Simulation summary

compound, space group, system, theory, result
LaTiAs2, P3, -, r2SCAN+rVV10, formation energy -1.34 eV per atom
Co3NiAlSi3(001) surface, P2_1, no spin, DFT (r2SCAN), surface energy 2.09 J/m²
TiN2O6, P2_1, -, r2SCAN+U+rVV10, formation energy -1.13 eV per atom
CoP2, P2_12_12, -, DFT (r2SCAN), formation energy -0.50 eV per atom